Formula	Space group	Functional	Result
Zn8TeSe7	F-43m	r²SCAN	elastic stiffness constant C11 86.9 GPa; elastic stiffness constant C12 50.4 GPa; elastic stiffness constant C44 40.1 GPa
Zr2PdGa8 intermetallic	P4/mmm	r²SCAN	elastic stiffness constant C11 161 GPa; elastic stiffness constant C12 62.9 GPa; elastic stiffness constant C13 85.4 GPa; elastic stiffness constant C33 169 GPa; elastic stiffness constant C44 43.2 GPa; elastic stiffness constant C66 34.9 GPa
AgAu14Al intermetallic	P4/mmm	r²SCAN	elastic stiffness constant C11 177 GPa; elastic stiffness constant C12 130 GPa; elastic stiffness constant C13 145 GPa; elastic stiffness constant C33 163 GPa; elastic stiffness constant C44 25.8 GPa; elastic stiffness constant C66 8.8 GPa
barium yttrium fluoride BaYF5	P4/mmm	r²SCAN	elastic stiffness constant C11 188 GPa; elastic stiffness constant C12 66.8 GPa; elastic stiffness constant C13 59.0 GPa; elastic stiffness constant C33 129 GPa; elastic stiffness constant C44 46.9 GPa; elastic stiffness constant C66 53.5 GPa
Ti3Zn2In intermetallic	P4/mmm	r²SCAN	elastic stiffness constant C11 207 GPa; elastic stiffness constant C12 45.6 GPa; elastic stiffness constant C13 77.6 GPa; elastic stiffness constant C33 167 GPa; elastic stiffness constant C44 92.8 GPa; elastic stiffness constant C66 42.2 GPa
La2Ir2In	C2/c	r²SCAN	elastic stiffness constant C46 -3.6 GPa
calcium hafnium niobium nitride Ca2HfNbN4	P2/m	r²SCAN	elastic stiffness constant C46 11.4 GPa
SrMgGa3	I-4m2	r²SCAN	elastic stiffness constant C11 95.7 GPa; elastic stiffness constant C12 33.7 GPa; elastic stiffness constant C13 24.6 GPa; elastic stiffness constant C33 110 GPa; elastic stiffness constant C44 48.1 GPa; elastic stiffness constant C66 39.5 GPa
Ho7Rh3 intermetallic	P63mc	r²SCAN	elastic stiffness constant C11 106 GPa; elastic stiffness constant C12 57.8 GPa; elastic stiffness constant C13 44.1 GPa; elastic stiffness constant C33 84.1 GPa; elastic stiffness constant C44 19.0 GPa
platinum(IV) oxide (PtO2)	R-3m	r²SCAN+rVV10	elastic stiffness constant C11 378 GPa; elastic stiffness constant C12 111 GPa; elastic stiffness constant C13 33.3 GPa; elastic stiffness constant C33 62.6 GPa; elastic stiffness constant C44 16.3 GPa; elastic stiffness constant C14 -3.3 GPa
La2Pt4InSi3	P-4m2	r²SCAN	elastic stiffness constant C11 199 GPa; elastic stiffness constant C12 93.6 GPa; elastic stiffness constant C13 124 GPa; elastic stiffness constant C33 196 GPa; elastic stiffness constant C44 57.9 GPa; elastic stiffness constant C66 25.9 GPa
potassium copper phosphide K2CuP	Cmcm	r²SCAN+rVV10	elastic stiffness constant C11 58.4 GPa; elastic stiffness constant C12 12.5 GPa; elastic stiffness constant C13 8.9 GPa; elastic stiffness constant C22 52.8 GPa; elastic stiffness constant C23 27.3 GPa; elastic stiffness constant C33 43.4 GPa